DFT results

compound	space group	case	observed	method	remark	result
CoPd	R$\bar{3}$m	-	CoPd (phase not stated): ordered moment 2 μB (for Co, neutron diffraction)	r2SCAN	-	density of states within about 0.2 eV of the Fermi level 1.009 states/eV per atom; mean Fermi velocity 3.844 10⁵ m/s; spin polarisation near the Fermi level -75.00 %; largest spin moment on one atom 2.072 μB
IrPdPt$_{2}$Si$_{4}$	Pm	-	-	PBE	-	density of states within about 0.2 eV of the Fermi level 0.247 states/eV per atom
InAlBi2	R3m	-	-	revTPSS	doubtful	density of states within about 0.2 eV of the Fermi level 0.045 states/eV per atom
GaLi$_{2}$	P6$_{3}$/mmc	same cell size and shape as Ti$_{2}$Ga	-	r2SCAN	-	density of states within about 0.2 eV of the Fermi level 0.317 states/eV per atom
ordered ZnS$_{0.25}$Se$_{0.75}$	P4/mmm	-	-	r2SCAN	-	density of states within about 0.2 eV of the Fermi level 0.228 states/eV per atom
S$_{4}$SbV	-	sheet, same cell size and shape as SbVSe$_{4}$	-	LDA	-	density of states within about 0.2 eV of the Fermi level 0.338 states/eV per atom; largest spin moment on one atom 0.000 μB
TiMo	Pm-3m	-	-	WC	-	density of states within about 0.2 eV of the Fermi level 1.716 states/eV per atom; mean Fermi velocity 4.176 10⁵ m/s; energy relative to the Cmmm structure 43.42 meV/atom
C$_{3}$Ti$_{4}$	R3m	[0001] axis strained uniaxially by -1%	-	PBEsol	-	density of states within about 0.2 eV of the Fermi level 0.391 states/eV per atom; energy relative to the unstrained cell 1.006 meV/atom; uniaxial stress, positive in tension -2.752 GPa
InIr	Pm$\bar{3}$m	+2% (001) biaxial strain	-	AM05	-	density of states within about 0.2 eV of the Fermi level 0.553 states/eV per atom; mean Fermi velocity 3.661 10⁵ m/s; energy relative to the unstrained cell -0.652 meV/atom; mean in-plane stress, positive in tension 1.622 GPa
AlSb$_{2}$Sc	P4/mmm	-	-	r2SCAN	-	density of states within about 0.2 eV of the Fermi level 0.353 states/eV per atom; mean Fermi velocity 5.965 10⁵ m/s
Al$_{2}$C$_{2}$Cr$_{3}$Ti	P3m1	[11$\bar{2}$0] axis strained uniaxially by +3%	-	LAK	-	density of states within about 0.2 eV of the Fermi level 0.506 states/eV per atom
Co$_{3}$FeMnNi$_{3}$	R$\bar{3}$m	-	-	WC	-	density of states within about 0.2 eV of the Fermi level 1.196 states/eV per atom; spin polarisation near the Fermi level -9.72 %; largest spin moment on one atom 2.698 μB
SmNiFeSn2	I-4m2	at 2 GPa	-	PBEsol	-	density of states within about 0.2 eV of the Fermi level 2.575 states/eV per atom; spin polarisation near the Fermi level 61.21 %; largest spin moment on one atom 5.429 μB
fluorite-type nickel disilicide	-	-	-	r2SCAN	-	density of states within about 0.2 eV of the Fermi level 0.272 states/eV per atom; mean Fermi velocity 7.212 10⁵ m/s
BiSbTl$_{2}$	P4/mmm	-	-	vdW-DF2	-	density of states within about 0.2 eV of the Fermi level 0.453 states/eV per atom
GeScGaSe4	I-4m2	-	-	PBE	-	density of states within about 0.2 eV of the Fermi level 0.290 states/eV per atom